DFT results

Task: estimate the r²SCAN result for ZrPdAg [P4/nmm, #129].
Answer: volume 18 Å³/atom

Q: What does r²SCAN give for CoBiS [Pmn2₁, #31] ((010) in-plane biaxial strain of +0.75%)?
A: The volume is 18 Å³/atom.

Task: estimate the PBEsol on HSE06 bands + SOC result for LiZn₂GaSe₄ [I4̄2m, #121].
Answer: electron mobility at 300 K (mean over directions) 453.2 cm²/(V s), electron mobility at 300 K (in the basal plane) 458.9 cm²/(V s), electron mobility at 300 K (along c) 441.8 cm²/(V s), hole mobility at 300 K (mean over directions) 54.13 cm²/(V s), hole mobility at 300 K (in the basal plane) 49.68 cm²/(V s) and hole mobility at 300 K (along c) 63.04 cm²/(V s)

Q: What does HSE06 give for AuBiTe₂ [R3̄m, #166]?
A: The volume is 28 Å³/atom.